[r2SCAN+rVV10 on r2SCAN geometries] Si(100)-(2×1):F with one F per dimer Si atom, recoil ejection of SiF from the surface, whole SiF group kicked along the outward surface normal, 3 Si–Si bonds to the surface, group's Si atom 1.51 Å below the topmost atom, 1.18 nm² cell, 0 K (remark: the same calculation in r2SCAN missed its lab check on differences between elements' cohesive energies): neutral SiF removal energy at frozen geometry = 6.41 eV